First-principles data

| compound | symmetry | theory | result |
|---|---|---|---|
| C16H16BeN2O3 | P-1 | r2SCAN+rVV10 | number of electrons in occupied 2p states per O atom 4.8; mean energy of the filled oxygen 2p states measured from the valence band edge -3.91 eV |
| EuBi2O4Br | P4/mmm | DFT-HSE06 | calculated direct gap E_g^dir 2.23 eV |
| CeNiPaS4 | P-1 | DFT-r2SCAN | closest Ni–S contact distance 2.18 Å; closest Pa–S contact distance 2.66 Å; closest Ce–S contact distance 2.80 Å |
| VO2F | P1 | DFT-r2SCAN | electron effective mass m_n* (density of states) 5.9 m₀; conduction band effective density of states N_c at 300 K 3.6e+20 cm⁻³; energy distance from the lowest conduction band to the next 0.56 eV; hole effective mass m_p* 4.2 m₀; valence band DOS mass 6.3 m₀; effective DOS N_v (T = 300 K) 3.9e+20 cm⁻³ |
| MgMnP2O7 | C2 | r2SCAN+U | average Bader charge of Mg 1.79 e; average Bader charge of Mn 1.61 e; average Bader charge of P 3.90 e; average Bader charge of O -1.60 e |
| Sr3TiIrO7 | I4mm | DFT-r2SCAN | current spin polarization -96 % |
| CuHg2F8 | C2/m | DFT-r2SCAN | V/N 13 Å³/atom |
| InGa2Sb3 | Cc | r2SCAN+rVV10 | average Bader charge of In 0.50 e; average Bader charge of Ga 0.38 e; average Bader charge of Sb -0.42 e |
| NaLuFeO3 | Cmcm | r2SCAN+U | in-plane m_e* 0.74 m₀; electron effective mass m_n* (density of states) 0.67 m₀; conduction band effective density of states N_c at 300 K 1.4e+19 cm⁻³; energy separation to the next conduction band of the same spin 0.67 eV; hole effective mass m_p* 47 m₀; in-plane hole effective mass 42 m₀ |
| Ca2MgGa2 | C2/m | DFT-r2SCAN | V/N 25 Å³/atom |
| CaRu2Zn3 | P6/mmm | DFT-r2SCAN | V_zz at the Ca nucleus 5.99 ×10²¹ V/m²; Ca quadrupolar asymmetry parameter η_Q 0.00; absolute value of eQV_zz/h at the calcium nucleus 5.91 MHz; highest zero-field quadrupole resonance frequency of the Ca nuclei 1.27 MHz; V_zz at the Ru nucleus -8.68 ×10²¹ V/m²; Ru quadrupolar asymmetry parameter η_Q 0.00 |
| NiIrF6 | R-3 | r2SCAN+U | K_0 44 GPa |
| C4H14F2N2O10P2U2 | P-1 | r2SCAN with spin–orbit coupling | spin splitting ΔE_VB 0.00 meV; linear spin-splitting coefficient for holes 0.00 eV Å; conduction band spin-splitting energy 0.00 meV; k-linear conduction-band spin-splitting coefficient 0.00 eV Å |
| YCu2GaAl | P4/nmm | DFT-r2SCAN | modulus of elasticity in shear 44.0 GPa; Young's modulus E 116 GPa; Poisson ratio (ν) 0.32; mass per unit volume 6.14 g cm⁻³; bulk modulus B 105 GPa; universal anisotropy index A^U 0.50 |
| Cu9Ta16O48 | Fmmm | DFT-r2SCAN | DOS at the Fermi level (SOC included) 0.20 per eV per atom; spin-orbit-corrected cohesive energy E_coh 6.53 eV/atom |
| K4MnAs2S8 | P2/c | r2SCAN+rVV10 | electron effective mass m_n* (density of states) 8.2 m₀; conduction band effective density of states N_c at 300 K 5.9e+20 cm⁻³; energy separation to the next conduction band of the same spin 0.00 eV; valence band DOS mass 13 m₀; effective DOS N_v (T = 300 K) 1.2e+21 cm⁻³; valence-band separation E_v1 − E_v2 within the VBM spin channel 0.00 eV |